{"compound": "Ge", "space_group": "Fd-3m", "system": "ordered alloy with Bi on 1 of 16 Ge sites, neutral Ge15Bi cell of symmetry F-43m, in tension along [111], other stresses relaxed", "method": "r²SCAN", "remark": "the structure may change to another form before the highest stress", "length of the most stretched Ge–Ge bond at 12.5% tensile strain [Å]": 2.817, "length of the most stretched Ge–Ge bond at 15% tensile strain [Å]": 2.902, "length of the most stretched Ge–Ge bond at 17.5% tensile strain [Å]": 3.038, "length of the most stretched Ge–Ge bond at 18.8% tensile strain [Å]": 3.121, "length of the most stretched Ge–Ge bond at 20% tensile strain [Å]": 3.294}